## δ-MoN (space group P6₃mc), W atom occupying a Mo lattice site (site 1 of 2), substitution level 1/16
PW91 results
density of electronic states g(E) within roughly 0.4 eV on either side of the Fermi level: 0.399 states/eV per atom

## Nb₂TaC₃ (space group I4/mmm), neutral C vacancy (next to 5 Nb and 1 Ta), cell size N_atoms = 30
DFT-r2SCAN results
density of electronic states g(E) within roughly 0.4 eV on either side of the Fermi level: 0.357 states/eV per atom

## NbBaS₃ (space group P6₃/mmc)
DFT-r2SCAN results
remark: doubtful: the average over energy may be far from the value at the Fermi level itself, and can even change the other way
density of electronic states g(E) within roughly 0.4 eV on either side of the Fermi level: 0.401 states/eV per atom

## alpha-Sn (space group Fd-3m)
LAK results
remark: doubtful
density of electronic states g(E) within roughly 0.4 eV on either side of the Fermi level: 0.045 states/eV per atom